At the r²SCAN level, orthorhombic Sn2RbCsF6 (Amm2) (remark: doubtful) shows a m_e* of 1.33 m0.
At the PBEsol level, BeOsGe (I4mm) (remark: doubtful) shows a m_h* (harmonic average over directions) of 0.184 m0.